DFT results

Calculations on interstitial H near the interfaces of HfO<sub>2</sub> on an interfacial SiO<sub>2</sub> layer on Si(001) (2.8 Å into the amorphous SiO2 from interface 3, the second interface of SiO2 with HfO2, bonded to 1 O at charge +1, bonded to 1 Si at charge -1) with HSE06 hybrid DFT (remark: one site in one model; includes a wider rearrangement of the stack; its rebonding leaves an atom further out short of a bond; this method missed its lab check) yield a transition level above valence band of Si (+1/-1) of 0.67 eV, a transition level below conduction band of Si (+1/-1) of 0.46 eV, a transition level above valence band of amorphous HfO2 (+1/-1) of 3.88 eV, a transition level below conduction band of amorphous HfO2 (+1/-1) of 1.67 eV, a transition level above valence band of amorphous SiO2 (+1/-1) of 4.48 eV and a transition level below conduction band of amorphous SiO2 (+1/-1) of 2.99 eV.

With HISS, we obtain for an N vacancy near the Si<sub>3</sub>N<sub>4</sub>-on-Si(001) interface after F addition to the defect (3.7 Å into the amorphous Si3N4 from interface 1) (remark: one site in one model; the same calculation in HSE06 missed its lab check) a transition level above valence band of Si (+2/0) of 0.40 eV.

Calculations on N-vacancy defect near the interface between Si<sub>2</sub>N<sub>2</sub>O and Si(001) (0.2 Å into the Si from interface 1, at a site bonded to 3 Si) with HSE06 hybrid DFT (remark: one site in one model; this method missed its lab check) yield a transition level above valence band of Si (0/-1) of 0.76 eV, a transition level below conduction band of Si (0/-1) of 0.37 eV, a transition level above valence band of amorphous Si2N2O (0/-1) of 2.26 eV and a transition level below conduction band of amorphous Si2N2O (0/-1) of 2.75 eV.

Calculations on interstitial H near the interface of ZrO2/SiO2 on Si(001) (2.1 Å into the amorphous SiO2 from interface 2, the first interface of SiO2 with ZrO2, bonded to 1 O at charge +1, bonded to 1 Zr at charge -1) with HSE06 hybrid DFT (remark: one site in one model; one charge is only metastable; this method missed its lab check) yield a transition level above valence band of Si (+1/0) of 2.65 eV, a transition level below conduction band of Si (+1/0) of -1.52 eV, a transition level above valence band of amorphous SiO2 (+1/0) of 6.28 eV, a transition level below conduction band of amorphous SiO2 (+1/0) of 1.19 eV, a transition level above valence band of amorphous ZrO2 (+1/0) of 5.74 eV and a transition level below conduction band of amorphous ZrO2 (+1/0) of -0.68 eV.

Calculations on interstitial O near the interface of SiO2 on Si(001) (model 3) (0.1 Å into the Si from interface 1, bonded to 2 Si at charge 0, bonded to 2 Si at charge -2) with HSE06 hybrid DFT (remark: one site in one model; a metastable level; its rebonding leaves an atom further out short of a bond; this method missed its lab check) yield a transition level above valence band of Si (-1/-2) of 1.08 eV, a transition level below conduction band of Si (-1/-2) of 0.05 eV, a transition level above valence band of amorphous SiO2 (-1/-2) of 4.50 eV and a transition level below conduction band of amorphous SiO2 (-1/-2) of 2.97 eV.

Calculations on Hf replacing Si near the interface of HfO<sub>2</sub> on Si(001) (0.4 Å into the amorphous HfO2 from interface 2, the lower (001) face of Si against HfO2, at a site bonded to 2 O + 2 Si) with HSE06 hybrid DFT (remark: one site in one model; one charge is only metastable; the glass itself may hold the carrier; includes a wider rearrangement of the stack; this method missed its lab check) yield a transition level above valence band of Si (0/-1) of 1.70 eV, a transition level below conduction band of Si (0/-1) of -0.57 eV, a transition level above valence band of amorphous HfO2 (0/-1) of 4.55 eV and a transition level below conduction band of amorphous HfO2 (0/-1) of 1.00 eV.